- bare α-Al2O3 (0001) substrate, surface Al atom (bonded to 3 O, and to O of the adsorbate; 0.5 Å above the adsorbate-free surface's top heavy atom) beside intact adsorbed hexafluoroacetylacetone (enol), coverage = 0.73/nm2: PBEsol ΔSCF on r2SCAN+rVV10 geometries (remark: its lab check passed, but had no case like this; at best metastable, as a reacted form is lower; a bond of the surface opens) ΔEB(Al 2p3/2) relative to the substrate line 0.40 eV